compound; symmetry; case; theory; result
intermetallic Pt2CuGa; Cmmm; -; optB86b-vdW; "density of states within about 0.2 eV of the Fermi energy 0.304 states/eV per atom; average Fermi velocity 7.622 10⁵ m/s"
tantalum hafnium molybdenum phosphide (TaHfMo2P4); Pmm2; -; hybrid DFT (HSE06); "density of states within about 0.2 eV of the Fermi energy 0.258 states/eV per atom; modulus of rigidity (Hill average) 135.2 GPa; Young's modulus (Voigt–Reuss–Hill average) 332.9 GPa; Poisson's ratio (Voigt–Reuss–Hill average) 0.232; speed of sound (longitudinal, polycrystalline) 6.510 km s⁻¹; transverse wave speed cT in a polycrystalline solid 3.848 km s⁻¹"
intermetallic Zr6IrPd; I4/mmm; with the lattice vectors of Ti6IrPd; DFT (r2SCAN); density of states within about 0.2 eV of the Fermi energy 0.681 states/eV per atom
intermetallic BaMgHg2Al2; P-3m1; -; DFT (LDA); density of states within about 0.2 eV of the Fermi energy 0.428 states/eV per atom